the gas-phase reaction AlCl3(SMe2) → AlCl3 + Me2S was studied in ωB97M(2)//PBE0-D3(BJ) (remark: this method missed its lab check), where its BDE at 298 K equals 121.6 kJ/mol.

Within r²SCAN-D4//PBE0-D3(BJ), the gas-phase reaction Sn(allyl)2 → Sn(allyl) + allyl (remark: not checked against measurements) is found to have a BDE at 298 K of 156.2 kJ/mol.

Within CCSD(T)//PBE0-D3(BJ), the gas-phase reaction Si(nBu)F3 → SiF3 + nBu is found to have a BDE at 298 K of 412.3 kJ/mol.

Within CCSD(T)//PBE0-D3(BJ), the gas-phase reaction Pb(OH) → Pb + OH (remark: not checked against measurements; spin-orbit coupling is treated only roughly) is found to have a BDE at 298 K of 266.6 kJ/mol.